Computed values

| compound | system | method | remark | initial-state O 1s core-level shift (CLS) from the mean O binding energy in the defect-free film [eV] | initial-state O 1s core-level binding energy shift relative to the same atom in the defect-free structure [eV] |
|---|---|---|---|---|---|
| amorphous InGaZnO4 (cooled at 270 K/ps) | O atom (bonded to 1 In, 1 Ga and 2 Zn; 3.72 Å from the defect) at an O vacancy holding two H (charge 0; as two H on metals; the missing O was bonded to 1 In, 1 Ga and 2 Zn; nearest metals Ga at 1.9 Å, Zn at 2.1 Å, Zn at 3.1 Å, In at 3.3 Å and In at 3.4 Å) | r2SCAN meta-GGA | not checked against measurements; a learned potential made the glass; includes a lasting rearrangement of the glass; with the core hole its sign may differ | -0.36 | -0.39 |